Calculations on the (110) facet of Mg$_2$Cr$_2$O$_7$ in C2/m, #12 (14.8 Å thin film) with HSE06 hybrid DFT yield a VBM depth below vacuum of 5.59 eV.